When C at the coincidence interface of Mo(110) with two sheets of graphene (most stable interstitial site, one solute atom per 1.12 nm², matched at 16:22 surface cells, rotated by 6.2°, graphene strained by -0.1% and -2.6%) is calculated with r²SCAN+rVV10 (remark: not checked against measurements; an idealized interface, with no sites tried inside the graphene), the segregation energy relative to an interstitial site in bulk Mo (negative = favorable segregation) is -1.84 eV.